Calculated properties

[r2SCAN+rVV10] one Ru atom adsorbed on F-covered TiN(111) (1 ML F at the positions of the next N plane) (remark: an idealized termination): distance to the nearest F atom (at the easiest hop's saddle) = 1.99 Å, height above the clean surface's outermost atom (at the easiest hop's saddle) = 0.71 Å, Bader charge (at the easiest hop's saddle) = -0.12 e, magnitude of its Hirshfeld spin moment (at the easiest hop's saddle) = 0.00 μB